AlW4 (I4/m) by LDA -> computed band gap E_g 0.00 eV